cubic antiperovskite Na3OCl, Ce on the Na site (Ce_Na)
functional: r2SCAN with HSE06 band edges
remark: further charges may be stable
emission FWHM at room temperature for electron capture in charge state +3: 0.80 eV

Sr7Hf(BO3)6 in R-3, No. 148, Gd on the Sr site (Gd_Sr), 3a (0, 0, 0)
functional: r2SCAN with HSE06 band edges
emission linewidth at room temperature for hole capture by the 0 charge state: 0.77 eV